DFT results

hexagonal ordered CoGa0.5Al0.5 [P-6m2] by DFT-r2SCAN → volume per atom 12 Å³ per atom
cubic MnAl4 [Im-3m] by DFT-r2SCAN → volume per atom 18 Å³ per atom
orthorhombic Nb3Mn [Immm] by DFT-r2SCAN → volume per atom 16 Å³ per atom
rhombohedral ZnScO2 [R-3m] by DFT-r2SCAN → volume per atom 12 Å³ per atom
MgVN2 [P63/mmc], no spin by DFT-r2SCAN → volume per atom 9 Å³ per atom
Hf3Ni3Bi4 [I-43d] by DFT-r2SCAN → volume per atom 20 Å³ per atom
Cu2MnHfS4 [P21/c] by r2SCAN+rVV10 → volume per atom 18 Å³ per atom
SiTeO5 [P21] by r2SCAN+rVV10 → volume per atom 13 Å³ per atom
Sr3WCr2MnCu2 [P-3m1], no spin by DFT-r2SCAN → volume per atom 25 Å³ per atom
Ga3Ge2 [I4/mmm] by DFT-r2SCAN → volume per atom 21 Å³ per atom
monoclinic SiTeSe [P2_1/m] by rev-vdW-DF2 → volume per atom 25 Å³ per atom
triclinic Mg2MnSnO6 [P-1] by r2SCAN+U+rVV10 → volume per atom 10 Å³ per atom
orthorhombic CaB2TeO6 [Pna2_1] by DFT-r2SCAN → volume per atom 12 Å³ per atom
orthorhombic Mo2Pt3 [Immm] by DFT-r2SCAN → volume per atom 15 Å³ per atom
hexagonal FeWN2 [P6_3/mmc] by DFT-r2SCAN → volume per atom 10 Å³ per atom
tetragonal Th11Os8Ta2B2O20 [P4/mmm] by DFT-r2SCAN → volume per atom 15 Å³ per atom